| Crystal | Case | Method | Remark | Result |
|---|---|---|---|---|
| gaseous BF2Br⁻ | doublet, anion of: bromodifluoroborane | ωB97X-D3(BJ) | the ion is at best metastable | centre-to-ligand B–F distance 1.380 Å; B–Br distance 2.149 Å; Br–B–F angle 109 °; angle F-B-F 112 ° |
| transition state in the aqueous cleavage of the B-F bond of [BF3-F]⁻ by OH⁻ | 3 further explicit waters, etchant at 1 mol/L, direct path with no adduct; at this point: B-O forms, B-F breaks and H transfer | B3LYP-D4/C-PCM | continuum solvation is poor at so high a charge | B–F_LG distance (LG: leaving group) 2.322 Å; magnitude of the imaginary wavenumber 368 1/cm; length of the forming B–O bond 2.222 Å; angle between the incoming and leaving groups at the reaction center 176 ° |